DFT results

* Mg-doped GaAlAs2 (P-4m2, 3.12% of Al sites substituted, 3.4×10²⁰ cm⁻³), ordered alloy, periodically repeated neutral dopants, lattice constants fixed at the undoped r2SCAN values, no SOC: LAK on r²SCAN geometries (remark: the same calculation in HSE06 missed its lab check) calculated change in Eg with doping (host-like valence edge to host-like conduction edge) -0.033 eV
* F-43m AlP containing 3.8×10²⁰ cm⁻³ of Be_Al defects (1.56% of Al sites), neutral dopants in a periodic supercell, undoped r2SCAN lattice parameters, without SOC: HSE06 on r²SCAN geometries (remark: this method missed its lab check) calculated change in Eg with doping (host-like valence edge to host-like conduction edge) -0.037 eV
* substitutionally Si-doped Zn2SnO4 (P4122) (25% of Sn sites, 3.1×10²¹ cm⁻³), neutral dopants in a periodic supercell, undoped r2SCAN lattice parameters, without SOC: HSE06 on r²SCAN geometries (remark: this method missed its lab check; other states lie between the host-like edges) calculated change in Eg with doping (host-like valence edge to host-like conduction edge) -0.011 eV
* heavily lead-doped 4H-SiC (P6_3mc) with 1.56% carbon-site substitution (7.6×10²⁰ cm⁻³), neutral dopant in a periodic supercell, hexagonal site with 4 Si neighbors, undoped r2SCAN lattice parameters, 3m site symmetry, without SOC: TASK on r²SCAN geometries (remark: the same calculation in HSE06 missed its lab check; another form is close in energy, and other methods may prefer it; other states lie between the host-like edges) calculated change in Eg with doping (host-like valence edge to host-like conduction edge) 0.100 eV